With RPBE//rev-vdW-DF2, we obtain for Ti(CH3CH(CH3)O)4 adsorbed on Si-terminated C54-TiSi2(111) precovered with 7.7 Cl per nm² (supercell area of 1.82 nm²) (remark: the same calculation in rev-vdW-DF2 missed its lab check on clean surfaces; the surface itself rearranges; an adsorbed state may be short-lived; may include a further rebuilding of the surface; the clean surface was searched harder than the layer; it binds differently on the clean surface) a change in adsorption energy from the clean surface (positive if weaker) of 0.04 eV.